1. ordered In0.8Al0.2P0.8As0.2 in I-4m2, No. 119, (100)-oriented surface, 8.3 Å film: optPBE-vdW (remark: doubtful: it includes the strain energy of another functional's geometry) surface energy σ 0.7 J/m²
2. Sc3GaO6 in R-3, Pb substituting for Sc, 1 in 12: r²SCAN cell length a 8.844 angstrom, unit cell dimension c 10.30 angstrom, average nearest-neighbor distance at the 6-coordinate dopant site 2.302 angstrom, relative change in volume per atom 2.232 %
3. Hf3Zr5N8 in R-3m, C substituting for N (next to 3 Hf and 3 Zr), 1 in 16: GGA-PBEsol near-Fermi-level density of states (DOS, window half-width ≈ 0.4 eV) 0.301 states/eV per atom
4. ScTi2Sb in Cmcm, (010) surface, 9.8 Å film: PET-MAD-S 1.6 (machine-learned potential) surface energy σ 1.0 J/m²
5. NbZnGa in P4/nmm, (100) surface, 9.2 Å film: HSE E_vac − E_F 4.3 eV
6. PtTi, (110)-oriented film, about 8 Å thick, with Ni for the outermost Pt: GGA-PBEsol E_vac − E_F 4.0 eV
7. chalcopyrite CuBSe2 in I-42d: DD-r2SCANH theoretical maximum gap around the Fermi energy 2.419 eV, theoretical energy gap between occupied and unoccupied states 2.419 eV
8. TiPtAl5 in P4/mmm, Si substituting for Al (12-fold site), 1 in 20: GGA-PBEsol near-Fermi-level density of states (DOS, window half-width ≈ 0.4 eV) 0.501 states/eV per atom
9. CaTeO4 in I41/a, No. 88: LAK theoretical maximum gap around the Fermi energy 3.159 eV, theoretical energy gap between occupied and unoccupied states 3.159 eV
10. BiCu, Sb incorporated on the Bi sublattice (11-fold site) in a sheet, 1 in 16: GGA-PBEsol E_vac − E_F 3.8 eV
11. Pt2Au in P-3m1: SG4 near-Fermi-level density of states (DOS, window half-width ≈ 0.2 eV) 1.185 states/eV per atom, Fermi velocity averaged over the Fermi surface 4.158 10⁵ m/s
12. CoScBN in P4/nmm, No. 129: GGA-PBEsol cell length a 3.290 angstrom, unit cell dimension c 7.233 angstrom
13. ScPS4, neutral S monovacancy (site 4 of 4) in a sheet, 36-atom cell: N12-SX (remark: doubtful) conduction band minimum below the vacuum level 4.1 eV
14. LaYNiCu in Amm2, (110) surface, 8.5 Å film: HSE E_vac − E_F 2.5 eV
15. PdPt4Fe5 in P2/m, No. 10, (110)-oriented surface, 4.6 Å film: HSE12s total magnetic moment per atom 1.9 μ_B/atom
16. Fe2Ir in Cmcm, (001) surface, 4.0 Å film: r²SCAN (remark: not the ground state) E_vac − E_F 4.9 eV
17. Ga2NAs in Pmc21: r²SCAN cell length a 3.584 angstrom, b-axis lattice constant 6.222 angstrom, unit cell dimension c 5.866 angstrom
18. Cu2RhBa in R3m, No. 160, neutral Ba monovacancy, 32-atom cell, from the pure elements: PET-OMAD-S (machine-learned potential) defect formation enthalpy ΔH_f 2.8 eV
19. InGe3 in I4/mmm, No. 139: r2SCAN-L ΔE_f 0.4 eV atom⁻¹
20. Pd2PtZr in P4/mmm, No. 123: HSE V/N 16 Å^3/atom
21. Co4WNb in P-3m1, No. 164, Zr incorporated on the Nb sublattice, 1 in 6: OFR2 near-Fermi-level density of states (DOS, window half-width ≈ 0.4 eV) 1.500 states/eV per atom
22. La2CoPtGe4 in Amm2: r²SCAN cell length a 4.338 angstrom, b-axis lattice constant 4.359 angstrom, unit cell dimension c 17.05 angstrom, density 8.470 g/cc, mean nearest-neighbour (NN) spacing 2.604 angstrom, shortest interatomic distance 2.315 angstrom
23. InPd3La2Si4 in P-4m2, No. 115, neutral In-on-Si antisite defect (site 2 of 3), 30-atom cell, from the pure elements: PET-OMat-S (machine-learned potential) defect formation enthalpy ΔH_f 0.9 eV
24. HgCd2O3 in R-3m, No. 166, (10-10)-oriented surface, 4.9 Å film: GGA-PBEsol surface energy σ 1.1 J/m²